Calculations on a dangling bond on an N atom bonded to two Si, near Si3N4/polar-GaN interfaces (2.7 Å into the amorphous Si3N4 from interface 1, the Ga face, (0001), of GaN against Si3N4, total charge 0, reaction: N• + H2 → N-H + H) with r2SCAN (remark: one path at one site in one model; the released atom ends up bonded, not free; only H's modes are counted; not checked against measurements) yield a zero-point correction to the forward barrier (with hydrogen) of -0.095 eV, a zero-point correction to the forward barrier (with deuterium) of -0.067 eV, a zero-point correction to the reverse barrier (with hydrogen) of -0.192 eV, a zero-point correction to the reverse barrier (with deuterium) of -0.136 eV, a zero-point correction to the reaction energy (with hydrogen) of 0.097 eV and a zero-point correction to the reaction energy (with deuterium) of 0.069 eV.
Calculations on a Ge2O≡Si• center near the interface of HfO2/SiO2 with Si0.75Ge0.25(001) coherently strained to Si (0.4 Å into the Si0.75Ge0.25 from interface 4, the lower (001) face of Si0.75Ge0.25 against SiO2, total charge 0, reaction: Si-H → bare Si + H in a nearby bond) with r2SCAN (remark: one path at one site in one model; the bonds that change differ from those named; only H's modes are counted; the same calculation in HSE06 missed its lab check) yield a zero-point correction to the forward barrier (with hydrogen) of -0.069 eV, a zero-point correction to the forward barrier (with deuterium) of -0.048 eV, a zero-point correction to the reverse barrier (with hydrogen) of -0.078 eV, a zero-point correction to the reverse barrier (with deuterium) of -0.055 eV, a zero-point correction to the reaction energy (with hydrogen) of 0.010 eV and a zero-point correction to the reaction energy (with deuterium) of 0.007 eV.
With r2SCAN, we obtain for missing O atom near the interface of amorphous Al2O3 with amorphous InGaZn4O7 (5.2 Å into the amorphous Al2O3 from interface 1, total charge +2, reaction: H in the O vacancy + H on a nearby anion → the vacancy + H2) (remark: one path at one site in one model; an end point may not be fully relaxed; may include a change elsewhere in the stack; more than one step, with one saddle converged; the reactants have a lower arrangement; the products have a lower arrangement; only H's modes are counted, with one too many at the saddle; not checked against measurements) a zero-point correction to the forward barrier (with hydrogen) of -0.001 eV, a zero-point correction to the forward barrier (with deuterium) of 0.000 eV, a zero-point correction to the reverse barrier (with hydrogen) of 0.030 eV, a zero-point correction to the reverse barrier (with deuterium) of 0.021 eV, a zero-point correction to the reaction energy (with hydrogen) of -0.030 eV and a zero-point correction to the reaction energy (with deuterium) of -0.021 eV.
Calculations on an In dangling bond with two P and one O back bonds near the interface between Al2O3 and In-terminated InP(001) (0.4 Å into the InP from interface 2, the lower cation-terminated (001) face of InP against Al2O3, total charge 0, reaction: among the atoms of In• + HF, a step that breaks In-O, In-O, Al-O and O-H and forms In-O, In-O, In-O and O-H) with r2SCAN (remark: one path at one site in one model; a more direct path may be much lower; the start was held apart, and is no minimum; only H's modes are counted, with one too many at the saddle; not checked against measurements) yield a zero-point correction to the forward barrier (with hydrogen) of -0.227 eV, a zero-point correction to the forward barrier (with deuterium) of -0.161 eV, a zero-point correction to the reverse barrier (with hydrogen) of -0.226 eV, a zero-point correction to the reverse barrier (with deuterium) of -0.160 eV, a zero-point correction to the reaction energy (with hydrogen) of -0.001 eV and a zero-point correction to the reaction energy (with deuterium) of -0.001 eV.
With r2SCAN, we obtain for a Si dangling bond back-bonded to three Si atoms near the Si2N2O/Si(001) interface (1.0 Å into the Si from interface 2, total charge +1, reaction: Si-H → bare Si + H in a nearby bond) (remark: one path at one site in one model; the products have a lower arrangement; only H's modes are counted; the same calculation in HSE06 missed its lab check) a zero-point correction to the forward barrier (with hydrogen) of -0.069 eV, a zero-point correction to the forward barrier (with deuterium) of -0.049 eV, a zero-point correction to the reverse barrier (with hydrogen) of -0.054 eV, a zero-point correction to the reverse barrier (with deuterium) of -0.038 eV, a zero-point correction to the reaction energy (with hydrogen) of -0.015 eV and a zero-point correction to the reaction energy (with deuterium) of -0.011 eV.
Calculations on a Ge dangling bond (backed by two Si and one Ge) near the interface of SiO2 on relaxed Si0.5Ge0.5(001) (0.9 Å into the Si0.5Ge0.5 from interface 1, total charge 0, reaction: Ge• + HF → Ge-F + H) with r2SCAN (remark: one path at one site in one model; the released atom ends up bonded, not free; the products have a lower arrangement; only H's modes are counted; not checked against measurements) yield a zero-point correction to the forward barrier (with hydrogen) of -0.210 eV, a zero-point correction to the forward barrier (with deuterium) of -0.148 eV, a zero-point correction to the reverse barrier (with hydrogen) of -0.102 eV, a zero-point correction to the reverse barrier (with deuterium) of -0.072 eV, a zero-point correction to the reaction energy (with hydrogen) of -0.107 eV and a zero-point correction to the reaction energy (with deuterium) of -0.076 eV.
Calculations on a Si dangling bond with mixed back-bonding (two O, one Si) near SiO2-covered Si(110) (1.4 Å into the amorphous SiO2 from interface 1, total charge 0, reaction: Si-H + H2O → Si-OH + H2) with r2SCAN (remark: one path at one site in one model; the products have a lower arrangement; only H's modes are counted; not checked against measurements) yield a zero-point correction to the forward barrier (with hydrogen) of -0.165 eV, a zero-point correction to the forward barrier (with deuterium) of -0.117 eV, a zero-point correction to the reverse barrier (with hydrogen) of -0.013 eV, a zero-point correction to the reverse barrier (with deuterium) of -0.009 eV, a zero-point correction to the reaction energy (with hydrogen) of -0.152 eV and a zero-point correction to the reaction energy (with deuterium) of -0.108 eV.
Calculations on host O atom near the interface of a-HfO2 on a-In3GaZn2O8 (3.9 Å into the amorphous In3GaZn2O8 from interface 2, total charge +1, reaction: O-H → H on another O, sought towards the channel's middle) with r2SCAN (remark: one path at one site in one model; the products have a lower arrangement; only H's modes are counted; not checked against measurements) yield a zero-point correction to the forward barrier (with hydrogen) of -0.141 eV, a zero-point correction to the forward barrier (with deuterium) of -0.099 eV, a zero-point correction to the reverse barrier (with hydrogen) of -0.150 eV, a zero-point correction to the reverse barrier (with deuterium) of -0.106 eV, a zero-point correction to the reaction energy (with hydrogen) of 0.009 eV and a zero-point correction to the reaction energy (with deuterium) of 0.007 eV.